| Formula | Symmetry | System | Functional | Remark | Average electron effective mass [m0] |
|---|---|---|---|---|---|
| MgZnSn₂O₆ | Cm, monoclinic | - | DFT (PBE) | - | 0.23 |
| CdIn₂Se₂Te₂ | Ama2, orthorhombic | - | DFT (PBE) | doubtful: the gap is so narrow that the bands may be inverted | 0.09 |
| Ba₃HfZr₂O₉ | Cmmm, orthorhombic | (001) biaxial strain, ε = +3% | DFT (PBEsol) | - | 0.50 |
| monoclinic HfO2 | P21/c | +3% biaxial strain in the (001) plane | DFT (r2SCAN) | - | 1.47 |
| Tl₂ClI | Amm2, orthorhombic | uniaxially strained by -1.5% along [100] | DFT (PBEsol) | - | 0.31 |
| InAlO₃ | P6₃/mmc, hexagonal | (0001) biaxial strain, ε = -1.5% | LAK | - | 0.30 |
| CaMg₂Bi₂ | P-3m1, trigonal | +3% [0001] uniaxial strain, lateral dimensions fixed | LDA (VWN) | - | 0.03 |
| Y₂Sc₂InGa₂N₇ | Imm2, orthorhombic | under biaxial strain of +2% in the (010) plane, other dimensions fixed | DFT (r2SCAN) | - | 0.21 |
| Sn₂ZrTiO₆ | Pmm2, orthorhombic | +3% [001] uniaxial strain, lateral dimensions fixed | DFT (PBE) | - | 0.35 |
| SnSe | - | freestanding sheet | revPBE | doubtful | 0.17 |
| Al₂CS | R3m, rhombohedral | - | DFT (PBEsol) | - | 0.32 |
| BAl₃P₂As₂ | P3m1, trigonal | - | DFT (LDA) | - | 0.16 |